r2SCAN run on V_O with 2 N substituting for 2 adjacent O, near the amorphous HfO2/amorphous InGaZn4O7 interface, depth in a-HfO2 = 0.2 Å, relative to interface 1 (remark: one site in one model; shallow levels aren't counted; involves a charge at which two N have bonded as N2 or its anion; the defect moves or rebonds away from this site; its depth differs with its charge) finished: Fermi-level-independent charge state in the band gap of amorphous InGaZn4O7 = 6 e